Calculated properties

formula  space group  case  theory  remark  isotropic ⁹¹Zr hyperfine coupling a [MHz]
monoclinic ZrO2  P21/c  (H(i) + Al(Zr)) complex, charge -1, spin 1/2, about C1 symmetry, nucleus: Zr with 7 O at 2.08 to 2.41 Å, with the most spin  r2SCAN on HSE06 geometries  hardly checked against measurements for such a metal; this charge is never the stable one; much of the isotropic part may be the PAW potential's error; the isotropic part is numerically unsure by about 3 MHz; the orbital term is left out, and may be large; the isotropic part lacks core polarization; in a test radical the isotropic part was over 25% off the all-electron value  51.9